- LaGaAsBi (C222₁), at 1 GPa: v2-sregTM calculated energy gap 0.00 eV
- wurtzite CdO (P63mc), started as Cmc21: r2SCAN meta-GGA elastic modulus C33 94.15 GPa, elastic modulus C44 19.02 GPa, ΔE relative to the WZ phase 0.000 meV/atom, Poisson's ratio (Voigt–Reuss–Hill average) 0.427, longitudinal wave speed cL in a polycrystal 4.335 km/s, transverse sound velocity vt of the polycrystalline aggregate 1.547 km/s
- MnSn₂Se₃S₃ (Cm), +0.5% biaxial strain in the (001) plane: rVV10 largest on-site spin moment 2.990 μ_B, strain-induced change in total energy 0.300 meV/atom, mean in-plane normal stress in the tension-positive convention 0.376 GPa
- PbSrK₂Ge₂O₇ (P3): r2SCAN meta-GGA strong optical absorption onset E_onset at 10 μm⁻¹ 4.091 eV, reflectance R at λ = 589 nm 9.176 %, index of refraction at 589 nm 1.869, 589 nm extinction coefficient 0.000, index of refraction at 193 nm 1.580, 193 nm extinction coefficient 0.531